DFT results

At the r²SCAN on HSE06 geometries level, the complex formed by a nitrogen-site vacancy and a silicon-site vacancy in β-Si3N4 (charge 0, spin 1/2, on the N site with 3 Si at a mean 1.73 Å, about Cs symmetry, nucleus: N with 3 Si at 1.70 to 1.75 Å, 2.7 Å from the atom with the most spin, mean of 2 alike) (remark: in a test radical the isotropic part was over 25% off the all-electron value) shows an isotropic ¹⁴N hyperfine coupling a of 7.00 MHz and an axial ¹⁴N hyperfine coupling b (A∥ = a + 2b) of 2.73 MHz.

At the DD-PBE0 on HSE06 geometries level, a germanium substitutional on nitrogen in hexagonal GaN (charge +2, spin 3/2, about C3v symmetry, nucleus: N with 4 Ga at 1.90 to 1.97 Å, 3.25 Å from the atom with the most spin, mean of 6 alike) shows an isotropic ¹⁴N hyperfine coupling a of 3.21 MHz, an axial ¹⁴N hyperfine coupling b (A∥ = a + 2b) of 1.53 MHz, a quadrupole coupling eQVzz/h of ¹⁴N of 0.45 MHz and a net spin on the atom (in its Voronoi cell) of 0.084 electrons.